Calculations on one Ne atom on free-standing graphene with a trivacancy with r2SCAN+rVV10 (remark: r2SCAN+rVV10 missed its lab check on the few such cases measured; assumes that the spin changes freely) yield a barrier to pass through the sheet from its physisorption well of 2.71 eV.